Computed values

* orthorhombic CSnV2 (Ama2): r²SCAN density 6.004 g/cm^3, average nearest-neighbor distance 1.990 Å, unit-cell parameter a 3.096 Å, b 8.605 Å, c-axis lattice parameter 9.659 Å, avg. 1NN shell distance (V site) 1.925 Å
* TaRhCoCd (I-4m2): r²SCAN density 12.64 g/cm^3, average nearest-neighbor distance 2.702 Å, unit-cell parameter a 4.176 Å, c-axis lattice parameter 6.859 Å, Cd-site bond length averaged over the 12 nearest neighbours 2.785 Å
* trigonal C5CrSn4 (P3m1): r²SCAN density 6.425 g/cm^3, average nearest-neighbor distance 2.113 Å, unit-cell parameter a 3.508 Å, c-axis lattice parameter 14.23 Å, Cr-site bond length averaged over the 4 nearest neighbours 2.053 Å
* trigonal Hf2MoS8Ta (P3m1): r2SCAN+rVV10 density 6.032 g/cm^3, average nearest-neighbor distance 2.491 Å, unit-cell parameter a 3.477 Å, c-axis lattice parameter 23.42 Å, Mo-site bond length averaged over the 6 nearest neighbours 2.460 Å
* monoclinic PtS2TaTe2 (P2/m): r2SCAN+D3(BJ) density 7.991 g/cm^3, average nearest-neighbor distance 2.533 Å, unit-cell parameter a 6.365 Å, b 3.554 Å, c-axis lattice parameter 6.657 Å, β (conventional cell) 106.4 degrees
* rhombohedral Co3Nb2Pt (R-3m): r²SCAN density 11.48 g/cm^3, average nearest-neighbor distance 2.533 Å, unit-cell parameter a 4.773 Å, c-axis lattice parameter 12.26 Å, Pt-site bond length averaged over the 6 nearest neighbours 2.465 Å
* tetragonal Ir4Ta3Ti (P4/mmm): r²SCAN density 18.04 g/cm^3, average nearest-neighbor distance 2.750 Å, unit-cell parameter a 2.887 Å, c-axis lattice parameter 15.01 Å, Ti-site bond length averaged over the 12 nearest neighbours 2.737 Å
* monoclinic Ba4NiPt (C2/m): r²SCAN density 4.957 g/cm^3, average nearest-neighbor distance 3.099 Å, unit-cell parameter a 17.01 Å, b 4.529 Å, c-axis lattice parameter 7.860 Å, β (conventional cell) 117.3 degrees
* Pb3Zn3Se4Te2 (P3m1): r²SCAN density 5.953 g/cm^3, average nearest-neighbor distance 2.661 Å, unit-cell parameter a 4.262 Å, c-axis lattice parameter 24.63 Å, Pb-site bond length averaged over the 4 nearest neighbours 3.006 Å
* TiPdNiAl (P-6m2): r²SCAN density 6.889 g/cm^3, average nearest-neighbor distance 2.511 Å, unit-cell parameter a 4.093 Å, c-axis lattice parameter 7.975 Å, avg. 1NN shell distance (Ti site) 2.769 Å
* tetragonal GaH5K2 (P4/mmm): HSE density 2.039 g/cm^3, unit-cell parameter a 5.813 Å, c-axis lattice parameter 3.686 Å
* IrPd (I41/amd): r²SCAN density 17.21 g/cm^3, average nearest-neighbor distance 2.729 Å, unit-cell parameter a 3.867 Å, c-axis lattice parameter 7.705 Å, Pd-site bond length averaged over the 12 nearest neighbours 2.731 Å
* rhombohedral F3Ge3NO4 (R3): r2SCAN+rVV10 density 3.414 g/cm^3, average nearest-neighbor distance 1.629 Å, unit-cell parameter a 10.84 Å, c-axis lattice parameter 5.058 Å, N-site bond length averaged over the 4 nearest neighbours 1.561 Å
* rhombohedral BiCs4Hg4Sb3Tl4 (R3m): GGA-PBEsol (remark: doubtful: the cell's symmetry or starting geometry may have kept it from a lower structure) density 7.416 g/cm^3, average nearest-neighbor distance 3.251 Å, unit-cell parameter a 10.40 Å, c-axis lattice parameter 19.54 Å, avg. 1NN shell distance (Hg site) 3.172 Å
* tetragonal B2MgO4 (I4/m): r²SCAN density 2.777 g/cm^3, average nearest-neighbor distance 1.558 Å, unit-cell parameter a 5.689 Å, c-axis lattice parameter 4.061 Å, O-site bond length averaged over the 2 nearest neighbours 1.483 Å
* monoclinic AsNa2O4Y (P2/m): GGA-PBEsol density 4.416 g/cm^3, average nearest-neighbor distance 2.270 Å, unit-cell parameter a 5.681 Å, b 3.306 Å, c-axis lattice parameter 5.796 Å, β (conventional cell) 109.0 degrees